DFT results

Si dangling bond back-bonded to one Ge, one O and one Si near the interface of HfO2/SiO2 on Si0.5Ge0.5(001) pseudomorphically strained to Si, 0.7 Å into the Si0.5Ge0.5 from interface 1, the upper (001) face of Si0.5Ge0.5 against SiO2, total charge +1, reaction: Si-H + H in a bond of the channel → bare Si + H2 / HISS (remark: one path at one site in one model; the same calculation in HSE06 missed its lab check) / E(initial) − E(neutral DB) − E(H2, gas) − E(hole at Si0.5Ge0.5 VBM) -0.16 eV / saddle-point energy referenced to the lone neutral dangling bond, a free H2 molecule and a hole at the Si0.5Ge0.5 VBM 0.80 eV / product-state energy referenced to the neutral dangling bond alone, gaseous H2 and a hole at the valence band edge of Si0.5Ge0.5 0.02 eV